DFT results

low-density a-InGaZnO4 model with ρ = 4.75 g·cm⁻³, O atom (bonded to 2 In and 1 Ga; 3.37 Å from the defect) at an O vacancy (charge +2; the missing O was bonded to 3 In; nearest metals In at 2.3 Å, In at 2.5 Å, In at 2.7 Å, Ga at 3.2 Å and Ga at 3.6 Å) by HSE06 on r²SCAN geometries (remark: such values missed their lab check; a learned potential made the glass) -> ¹⁷O NMR quadrupolar coupling parameter C_Q 4.61 MHz